Simulation summary

| Formula | System | Method | Remark | Result |
|---|---|---|---|---|
| dissociative electron attachment to gas-phase WO(NH2)2 yielding W(NH2)2⁻ + O | - | CCSD(T)//ωB97X-D3(BJ) | not checked against measurements; some of this molecule's thresholds have a large triples correction | thermochemical threshold energy at 0 K 7.25 eV |
| amorphous Ga2O3 | O atom (neighbours Ga at 1.93 Å (which has 5 O), Ga at 1.97 Å (4 O), Ga at 1.99 Å (5 O); 2.79 Å from the defect) at an O vacancy (charge +1; the missing O was bonded to 3 Ga; nearest metals Ga at 1.7 Å, Ga at 1.9 Å, Ga at 2.5 Å, Ga at 3.0 Å and Ga at 3.5 Å) | r2SCAN meta-GGA | a learned potential made the glass; this form is never the stable one in HSE06 | net s spin on the atom (in its PAW sphere) 0.005 electrons; net p spin on the atom (in its PAW sphere) 0.053 electrons |